crystal & symmetry & case & method & remark & formation energy [eV] \\
\hline
ZnPdMgSr & R3m & neutral magnesium vacancy (VMg), relative to the pure elements, supercell of 32 atoms & BEEF-vdW & doubtful: it includes the strain energy of another functional's geometry & 0.88 \\
La3CrAl3Ge2 & P31m & neutral Ge vacancy, 27-atom cell, from the pure elements & PBEsol & - & 2.38 \\
Mo$_3$TiSe$_7$Te & P1 & neutral antisite molybdenum on the selenium sublattice (MoSe) (site 2 of 7), relative to the pure elements, supercell of 24 atoms & r²SCAN+rVV10 & doubtful: the cells may differ in a second way, such as a distortion that only some of them made, so their differences needn't come from the stated change & 3.90 \\
β-TeI & - & neutral tellurium vacancy (VTe) (3-fold site), 24-atom cell, I-rich growth conditions & r²SCAN+D3(BJ) & - & -0.08 \\
AlMoTi$_2$C$_2$ & P6$_3$mc & neutral antisite titanium on the aluminum sublattice (TiAl), relative to the pure elements, supercell of 48 atoms & HSE06 & doubtful: it includes the strain energy of another functional's geometry & 0.93 \\
Rb4CuSi2O7 & P-1 & neutral Rb interstitial, 28-atom cell, from the pure elements & r2SCAN & - & 0.04 \\
HfSnS3Te & Cm & neutral S-on-Te antisite (next to 3 Hf), 24-atom cell, from the pure elements & rev-vdW-DF2 & doubtful: it includes the strain energy of another functional's geometry & -1.27 \\
Ga$_3$Au$_4$La$_2$Sb & P$\bar{4}$m2 & neutral lanthanum vacancy (VLa), relative to the pure elements, supercell of 30 atoms & r2SCAN & - & 4.19 \\
Co3Ni5 & Pmm2 & neutral Ni vacancy (site 2 of 5), 32-atom cell, Co-rich & optPBE-vdW & doubtful: it includes the strain energy of another functional's geometry & 1.17 \\
Si6C5Ge & P-4m2 & neutral Li interstitial, 48-atom cell, from the pure elements & TM & doubtful: it includes the strain energy of another functional's geometry & -0.27 \\
ZnRhSb & F$\bar{4}$3m & neutral antimony vacancy (VSb), relative to the pure elements, supercell of 24 atoms & rMS-RPBEl & doubtful: it includes the strain energy of another functional's geometry & 2.82 \\
GaSc$_7$N$_8$ & C2/m & neutral antisite gallium on the scandium sublattice (GaSc) (site 2 of 4), relative to the pure elements, supercell of 32 atoms & r²SCAN+rVV10 & doubtful: it includes the strain energy of another functional's geometry & 4.34 \\
PtCuAl6 & Pmmm & neutral Cu vacancy, 32-atom cell, from the pure elements & HSE06 & doubtful: it includes the strain energy of another functional's geometry & 0.70 \\
Sn$_4$PdRhCa$_2$ & Amm2 & neutral antisite tin on the palladium sublattice (SnPd), relative to the pure elements, supercell of 32 atoms & optB88-vdW & doubtful: it includes the strain energy of another functional's geometry & 2.13 \\
Sn3Ge5 & P-4m2 & neutral H interstitial, 32-atom cell, Sn-rich & HSE06 & doubtful: it includes the strain energy of another functional's geometry & 1.30 \\
CaPtAuAl2 & P4/nmm & neutral Al vacancy (5-fold site), 30-atom cell, from the pure elements & r2SCAN & - & 1.41 \\